## InCoSc3 (P63/mmc, No. 194), substitutional Ni on the Co site, substitution level 1/6
SCAN+rVV10 results
remark: doubtful: it includes the strain energy of another functional's geometry
substitution energy E_sub: -0.36 eV

## Zn3NiZr2 (P63/mmc, No. 194), substitutional W on the Zr site, substitution level 1/12
SOGGA results
substitution energy E_sub: 1.49 eV

## B4C (Cm), As substituting for C (site 1 of 3), 1 in 12
vdW-DF-cx results
remark: doubtful: it includes the strain energy of another functional's geometry
substitution energy E_sub: 4.05 eV

## chalcopyrite zinc tin antimonide, substitutional Si on the Sn site, substitution level 1/8
DFT (r2SCAN) results
substitution energy E_sub: 0.47 eV

## rhombohedral double perovskite TaBiBa2O6, substitutional In on the Bi site, substitution level 1/4
DFT-PBEsol results
substitution energy E_sub: -1.26 eV

## Cs3YF6 (P-1), O substituting for F (site 1 of 3), 1 in 18
DFT-PBEsol results
substitution energy E_sub: 4.24 eV

## MgGd3O (R-3m), Ca substituting for Mg, 1 in 6
DFT (r2SCAN) results
substitution energy E_sub: 1.20 eV

## Hg2SeTe (R3m), Cd substituting for Hg (next to 4 Te), 1 in 16
hybrid DFT (HSE06) results
remark: doubtful: it includes the strain energy of another functional's geometry
substitution energy E_sub: -0.61 eV

## Heusler FeCo2Ge (Fm-3m), Mo substituting for Fe, 1 in 8
DFT-PBEsol results
substitution energy E_sub: 0.89 eV

## Bi2Ca2O7 (Imma, No. 74), substitutional Ti on the Bi site (site 2 of 2), substitution level 1/8
DFT-PBEsol results
substitution energy E_sub: -5.43 eV

## Al6Ru (Cmcm, No. 63), substitutional In on the Al site (site 3 of 3), substitution level 1/24
OFR2 results
remark: doubtful: it includes the strain energy of another functional's geometry
substitution energy E_sub: 0.73 eV

## Pd3Ba2As3 (Immm, No. 71), substitutional Cs on the Ba site (next to 8 As and 6 Pd), substitution level 1/8
PET-MAD-S 1.6 (machine-learned potential) results
substitution energy E_sub: 2.83 eV

## Zn4LaMg8 (I4/mmm, No. 139), substitutional In on the Zn site (site 1 of 2), substitution level 1/16
DFT-PBEsol results
substitution energy E_sub: -0.15 eV

## Nb3HfO6 (R-3, No. 148), substitutional Se on the O site (3-fold site), substitution level 1/24
N12 results
remark: doubtful: it includes the strain energy of another functional's geometry
substitution energy E_sub: 4.71 eV

## TiZr5HfN7 (Cm, No. 8), substitutional B on the N site (site 6 of 7), substitution level 1/21
MACE-MPA-0 (machine-learned potential) results
substitution energy E_sub: 1.65 eV

## In6N2P3Sb (Pm, No. 6), substitutional Si on the P site (site 2 of 3), substitution level 1/6
hybrid DFT (HSE06) results
remark: doubtful: it includes the strain energy of another functional's geometry
substitution energy E_sub: 1.89 eV

## Ag3Pd (P63/mmc, No. 194), substitutional Li on the Ag site, substitution level 1/18
PET-OMat-S (machine-learned potential) results
substitution energy E_sub: -0.70 eV

## SnGe9Si2 (Cm, No. 8), substitutional Ga on the Ge site (site 4 of 9), substitution level 1/27
DFT (LDA) results
substitution energy E_sub: 0.17 eV

## Zr5ZnSn3 (P63/mcm), Ga substituting for Sn, 1 in 12
DFT-PBEsol results
substitution energy E_sub: 0.49 eV

## Au2BaGeTe4 (I222, No. 23), substitutional Sn on the Ge site, substitution level 1/4
DFT-PBEsol results
substitution energy E_sub: -0.23 eV

## Sn3Si5 (Pm, No. 6), substitutional Bi on the Sn site (site 1 of 3), substitution level 1/12
MACE-MPA-0 (machine-learned potential) results
substitution energy E_sub: 0.59 eV

## AlNb4SiC2 (P-6m2, No. 187), substitutional In on the Si site, substitution level 1/4
PET-OMAD-S (machine-learned potential) results
substitution energy E_sub: 1.07 eV

## Ni4Pd3Ge4 (Imm2, No. 44), substitutional Sb on the Ge site (9-fold site), substitution level 1/12
hybrid DFT (HSE06) results
substitution energy E_sub: 0.49 eV

## chalcopyrite CuBS2, substitutional Zr on the Cu site, substitution level 1/10
DFT-PBEsol results
substitution energy E_sub: 2.22 eV

## Ta2GaC MAX phase (P63/mmc), V substituting for Ta, 1 in 16
MACE-MPA-0 (machine-learned potential) results
substitution energy E_sub: 0.03 eV

## InPt7 (Fm-3m, No. 225), substitutional Ga on the In site, substitution level 1/8
DFT-PBEsol results
substitution energy E_sub: -0.34 eV

## Al3Cu2NiZr3 (P31m, No. 157), substitutional Fe on the Cu site, substitution level 1/6
r2SCAN+rVV10 results
substitution energy E_sub: 0.67 eV

## AlCu2CaS4 (I-42m, No. 121), substitutional Ge on the Al site, substitution level 1/4
PET-MAD-S 1.6 (machine-learned potential) results
substitution energy E_sub: 1.75 eV

## Sb2AsS2 (C2/m, No. 12), substitutional Ru on the Sb site (3-fold site), substitution level 1/12
r2SCAN+rVV10 results
remark: doubtful: it includes the strain energy of another functional's geometry
substitution energy E_sub: 1.63 eV

## GaPd2MgSr (I-4m2, No. 119), substitutional Zn on the Ga site, substitution level 1/5
DFT-PBEsol results
substitution energy E_sub: 0.44 eV

## Rh2NiAl (Fm-3m), Au substituting for Ni, 1 in 8
BEEF-vdW results
remark: doubtful: it includes the strain energy of another functional's geometry
substitution energy E_sub: 0.85 eV

## Y2Sc3InN6 (P4mm), Al substituting for In, 1 in 4
PET-OMat-S+D3(BJ) (machine-learned potential) results
substitution energy E_sub: -2.05 eV